Computed values

| compound | case | theory | remark | result |
|---|---|---|---|---|
| gas-phase dissociative electron attachment e⁻ + WF5(OEt) → WF4(OEt)⁻ + F | - | PBE0-D3(BJ)//ωB97X-D3(BJ) | not checked against measurements | 0 K thermochemical threshold energy 3.33 eV |
| gaseous CBr2I2⁺ | doublet, rearranged, cation of: dibromodiiodomethane | ωB97X-D3(BJ) | - | ZPE 0.188 eV; lowest normal-mode frequency (harmonic) 97 cm^-1; highest vibrational frequency in the harmonic approximation 782 cm^-1 |